Simulation summary

Compound & Case & Theory & Remark & Quadrupole coupling C_Q of ⁶⁷Zn [MHz] \\
\hline
amorphous InGaZnO$_4$ & Zn atom (bonded to 4 O; 2.97 Å from the defect) at an O vacancy holding two H (charge +2; as one H on metal and a hydroxyl; the missing O was bonded to 1 In, 1 Ga and 1 Zn; nearest metals Ga at 1.8 Å, In at 2.4 Å, Zn at 2.5 Å, Zn at 3.0 Å and Ga at 3.6 Å) & LAK on r2SCAN geometries & such values missed their lab check; a learned potential made the glass & 21.3 \\